First-principles data

Bi3In5S12 in C2/m, Pb on Bi's site, site 4i at 0.45 0 0.29 by DD-RSH-CAM => transition level above valence band (+1/-1) 0.31 eV, transition level below conduction band (+1/-1) 1.93 eV
C<sub>8</sub>H<sub>20</sub>Cl<sub>4</sub>N<sub>2</sub>Pb in P2<sub>1</sub>/c, #14, hydrogen vacancy, 4e site (0.48, 0.71, 0.28) by hybrid DFT (HSE06) (remark: further charges may be stable; By its imaginary polar vibration the perfect crystal would distort at 0 K, and these numbers are for the undistorted form) => transition level above valence band (+1/0) 0.94 eV, transition level below conduction band (+1/0) 2.95 eV